First-principles data

## diamond-cubic germanium, O_i, at the measured lattice, charge 0, C1 but nearly C2 symmetry
PBEsol results
mean bond length d_O–Ge from the defect O to its 2 nearest Ge atoms (64-atom host supercell, 1×1×1 k-mesh): 1.786 angstrom